Simulation summary

We ran r2SCAN on RbAg3Al2 [P6/mmm] and found that its compression modulus is 57 GPa. When As$_{2}$Ba$_{5}$O$_{2}$ [C2/m] is calculated with r²SCAN+rVV10, the compression modulus is 35 GPa. We ran r2SCAN on Al$_{7}$InLa$_{7}$LuO$_{24}$ [P1] and found that its compression modulus is 193 GPa. When VMo$_{5}$ intermetallic [Cmmm] is calculated with LDA, the compression modulus is 281 GPa.